Computed values

Task: estimate the DFT-r2SCAN result for a (101)-oriented surface of rhodium indium arsenide (Rh4InAs3) (space group Imm2, No. 44).
Answer: surface energy 1.05 J/m^2

Task: estimate the DFT-r2SCAN result for a (100)-oriented surface of InPS4 (space group I-4, No. 82).
Answer: surface energy 0.32 J/m^2